DFT results

Calculations on Y8Ge5P (I-4) with DFT-r2SCAN yield an electrons per atom (filled shells, Y 4d) of 2.0, a band centre from the Fermi level (filled shells, Y 4d) of -2.55 eV, an electrons per atom (filled shells, Ge 4s) of 1.4, a band centre from the Fermi level (filled shells, Ge 4s) of -8.49 eV, an electrons per atom (filled shells, Ge 4p) of 3.2 and a band centre from the Fermi level (filled shells, Ge 4p) of -2.21 eV.
Calculations on Nb3BP (Cmcm) with DFT-r2SCAN yield a volume of 14.6 Å³/atom.
Calculations on Ca2Zn5Si3 (P4mm) with DFT-r2SCAN yield an energy of formation of -0.36 eV/atom.
With r2SCAN+rVV10, we obtain for Nb2WS6 (C2/m) a plasma frequency of 1.82 eV, a rms Fermi velocity of 2.70 ×10⁵ m/s, a resistivity times mean free path of 44.3 ×10⁻¹⁶ Ω m², a lowest plasma frequency of 1.02 eV, a highest plasma frequency of 2.62 eV and a resistivity times mean free path along best axis of 22.8 ×10⁻¹⁶ Ω m².
Calculations on Ru(CO)6(BF4)2 (I4/m) with r2SCAN+rVV10 yield an electron mass (in the ab plane) of 12 m_e and an electron mass (along c) of 5.8 m_e.
With DFT-r2SCAN, we obtain for MgMnPt2 (P4/mmm) a volume of 15.1 Å³/atom.
With DFT-r2SCAN, we obtain for Cu2AuZnAl (P21/m) an electrons per atom (filled shells, Cu 3d) of 9.8, a band centre from the Fermi level (filled shells, Cu 3d) of -3.20 eV, an electrons per atom (filled shells, Au 5d) of 9.7, a band centre from the Fermi level (filled shells, Au 5d) of -5.62 eV, an electrons per atom (filled shells, Zn 3d) of 10 and a band centre from the Fermi level (filled shells, Zn 3d) of -7.55 eV.
Calculations on TiCu2Si2 (I4/mmm) with DFT-r2SCAN yield a field gradient Vzz (Ti) of 1.92 ×10²¹ V/m², a field gradient's asymmetry (Ti) of 0.00, a quadrupole coupling size (Ti) of 11.5 MHz, a highest NQR line (Ti) of 2.46 MHz, a field gradient Vzz (Cu) of 0.74 ×10²¹ V/m² and a field gradient's asymmetry (Cu) of 0.00.
With DFT-r2SCAN, we obtain for CaLa2Cu3 (P4/mmm) a states at the Fermi level per eV per atom of its element (Ca 3d) of 0.46, a states at the Fermi level per eV per atom of its element (La 5d) of 1.13, a states at the Fermi level per eV per atom of its element (La 4f) of 0.13 and a states at the Fermi level per eV per atom of its element (Cu 3d) of 0.12.
Calculations on AgCuFeF6 (C2/c) with r2SCAN+U yield a nearest neighbours (Fe–F) of 1.89 Å, a nearest neighbours (Cu–F) of 1.92 Å and a nearest neighbours (Ag–F) of 2.35 Å.
With r2SCAN+rVV10, we obtain for Rb2GeI2Cl2 (I4/mmm) a distance to the next valence band of 1.27 eV.
With DFT-r2SCAN, we obtain for Mg2RhIn3 (Pmma) a wavelength (dip in reflectance) of 480 nm and a reflectance (dip in reflectance) of 61 %.